GaAs | PBEsol (remark: doubtful) | mass density 5.214 g/cm³; vs experimental value: density 5.32 g/cm³ (zincblende, 300 K)